Within HSE06 hybrid DFT, hexagonal CoSnO₂ (space group P6₃/mmc) (at the lattice parameters of CrSnO₂) (remark: without LO-TO splitting) is found to have a highest optical phonon frequency at Γ of 564 1/cm.